First-principles data

r²SCAN gives orthorhombic In2 Ru1 Y1 [Cmcm] an E_form of -0.43 eV per atom. r²SCAN predicts that Ir5Be6Ga [Immm] has an E_form of -0.61 eV per atom. r²SCAN gives monoclinic Ni3 Si2 Zr1 [C2/m] an E_form of -0.77 eV per atom. r²SCAN predicts that orthorhombic Mo1 P2 Ru3 [Pmc2₁] has an E_form of -0.55 eV per atom. r²SCAN gives monoclinic P4 V1 [C2/c] an E_form of -0.45 eV per atom. r²SCAN gives monoclinic HfO2 [P21/c] (no spin) an E_form of -3.80 eV per atom. When HfO2 (monoclinic, P21/c) is measured, the formation enthalpy is -1145 kJ/mol, or -3.956 eV/atom. r²SCAN+rVV10 gives cubic As4 S8 Si1 [F-43m] an E_form of -0.23 eV per atom. r²SCAN gives orthorhombic Cu1 Nd1 Ni4 [Cmmm] an E_form of -0.22 eV per atom. r²SCAN predicts that monoclinic Fe3 Mn7 [P2₁] has an E_form of 0.09 eV per atom. r²SCAN+U gives trigonal I1 K1 Ni1 O6 [P312] an E_form of -0.87 eV per atom. r²SCAN+rVV10 predicts that rhombohedral perovskite LaCuO₃ has an E_form of -2.34 eV per atom. r²SCAN+rVV10 gives Cu3PSe4 [I-42m] an E_form of -0.19 eV per atom. r²SCAN+U predicts that monoclinic Ca2 Mn3 O20 Sr7 V2 [C2/m] has an E_form of -2.85 eV per atom. r²SCAN+rVV10 predicts that orthorhombic Li3 O4 V1 [Pmn2₁] has an E_form of -2.59 eV per atom. r²SCAN predicts that hexagonal Ga2 Ge4 Mn6 Sc1 [P-6m2] has an E_form of -0.27 eV per atom. r²SCAN predicts that tetragonal Cd3 Ni1 Sc4 [P4/mmm] has an E_form of -0.34 eV per atom. r²SCAN predicts that tetragonal ordered Mg₀.₂₅Cd₀.₂₅Zn₀.₅Te [I-4] has an E_form of -0.68 eV per atom. r²SCAN predicts that trigonal Ag4 In1 Li4 [P-3m1] has an E_form of -0.19 eV per atom. r²SCAN+rVV10 predicts that orthorhombic As1 S1 Zr1 [Immm] has an E_form of -1.45 eV per atom. r²SCAN+rVV10 gives orthorhombic BiFeO₃ an E_form of -1.53 eV per atom. r²SCAN+rVV10 gives cubic P1 Pr1 [Fm-3m] an E_form of -1.77 eV per atom. r²SCAN gives Ca3Al2Si3O12 [Ia-3d] an E_form of -3.32 eV per atom. In experiments on it, the formation enthalpy is -6640 kJ/mol (grossular, 298 K). r²SCAN+rVV10 predicts that Pd3S8 [R-3] has an E_form of -0.25 eV per atom. r²SCAN predicts that HfZrRh2 [Cmcm] has an E_form of -0.93 eV per atom. HSE06 gives orthorhombic Ca2 N1 O3 P1 [Pnma] an E_form of -2.50 eV per atom. r²SCAN predicts that CuBSeS [Cc] has an E_form of -0.31 eV per atom. r²SCAN gives monoclinic Ba1 O6 Pd1 Se2 [C2/c] an E_form of -1.40 eV per atom. r²SCAN gives monoclinic Co5 Ir3 [C2/c] an E_form of 0.03 eV per atom. r²SCANh predicts that orthorhombic Al16 As31 Ga16 N1 [Fmm2] has an E_form of -0.56 eV per atom. r²SCAN+rVV10 predicts that orthorhombic ordered Cd₀.₂Zn₀.₈Te₀.₈Se₀.₂ [Imm2] has an E_form of -0.58 eV per atom. r²SCAN predicts that V3Ga2C [P4132] has an E_form of -0.46 eV per atom. GGA-PBEsol predicts that trigonal Cd1 Mg16 P16 Sr7 [P-3m1] has an E_form of -0.90 eV per atom.